DFT results

S-decorated bcc Mo Σ3(110) twist GB, segregation site: most compressed Mo, boundary area per solute atom = 0.84 nm² by r²SCAN (remark: this method missed its lab check) => segregation energy from a substitutional site in bulk Mo (negative if bound) 0.00 eV